Computed values

## α-quartz GeO2, ruthenium-for-germanium substitution
r2SCAN results
distance from the Ru atom to its nearest neighbour, O (charge +3): 1.68 Å
displacement of the Ru atom from the lattice site (charge +3): 0.10 Å
distance from the Ru atom to its nearest neighbour, O (charge +2): 1.67 Å
displacement of the Ru atom from the lattice site (charge +2): 0.20 Å
distance from the Ru atom to its nearest neighbour, O (charge +1): 1.80 Å
displacement of the Ru atom from the lattice site (charge +1): 0.29 Å

## rutile TiO2 (P42/mnm, No. 136), ruthenium-for-titanium substitution
HSE06 results
distance from the Ru atom to its nearest neighbour, O (charge +1): 1.92 Å
displacement of the Ru atom from the lattice site (charge +1): 0.00 Å
distance from the Ru atom to its nearest neighbour, O (charge 0): 1.94 Å
displacement of the Ru atom from the lattice site (charge 0): 0.00 Å
distance from the Ru atom to its nearest neighbour, O (charge -1): 2.00 Å
displacement of the Ru atom from the lattice site (charge -1): 0.00 Å

## LiNbO3-type LiTaO3, ruthenium interstitial
r2SCAN results
distance from the Ru atom to its nearest neighbour, O (charge 0): 2.06 Å

## alpha-TeO2 (P41212), Ru on Te's site
DD-RSH-CAM results
remark: this charge state isn't settled
distance from the Ru atom to its nearest neighbour, O (charge -1): 1.92 Å
displacement of the Ru atom from the lattice site (charge -1): 0.49 Å
distance from the Ru atom to its nearest neighbour, O (charge -3): 1.96 Å
displacement of the Ru atom from the lattice site (charge -3): 0.20 Å
distance from the Ru atom to its nearest neighbour, O (charge -4): 2.01 Å
displacement of the Ru atom from the lattice site (charge -4): 0.19 Å

## alpha-SnO, ruthenium interstitial
r²SCAN+rVV10 results
distance from the Ru atom to its nearest neighbour, O (charge +2): 2.19 Å
distance from the Ru atom to its nearest neighbour, O (charge +1): 2.20 Å

## corundum (Al2O3), ruthenium interstitial
r2SCAN results
remark: this charge state isn't settled
distance from the Ru atom to its nearest neighbour, O (charge -4): 2.20 Å

## orthorhombic Si2ON2 (Cmc21, No. 36), ruthenium-for-silicon substitution
HSE06 results
distance from the Ru atom to its nearest neighbour, O (charge -2): 1.97 Å
displacement of the Ru atom from the lattice site (charge -2): 0.40 Å
distance from the Ru atom to its nearest neighbour, N (charge -3): 2.00 Å
displacement of the Ru atom from the lattice site (charge -3): 0.63 Å
distance from the Ru atom to its nearest neighbour, N (charge -4): 2.06 Å
displacement of the Ru atom from the lattice site (charge -4): 0.67 Å

## wurtzite BeO (P63mc), Ru on Be's site
r2SCAN results
distance from the Ru atom to its nearest neighbour, O (charge 0): 2.00 Å
displacement of the Ru atom from the lattice site (charge 0): 0.27 Å
distance from the Ru atom to its nearest neighbour, O (charge -1): 2.06 Å
displacement of the Ru atom from the lattice site (charge -1): 0.04 Å
distance from the Ru atom to its nearest neighbour, O (charge -2): 2.00 Å
displacement of the Ru atom from the lattice site (charge -2): 0.36 Å